Calculated properties

[HSE06 ΔSCF on r²SCAN geometries] a-InGaZnO4 (cooling rate 270 K/ps), O atom (neighbours Ga at 1.81 Å (which has 4 O), In at 2.09 Å (6 O), In at 2.14 Å (6 O)), non-defective cell, melt-quench realization 6 (remark: not checked against measurements; a learned potential made the glass): O 1s core-level shift (CLS) from the mean O binding energy in the pristine film = -0.11 eV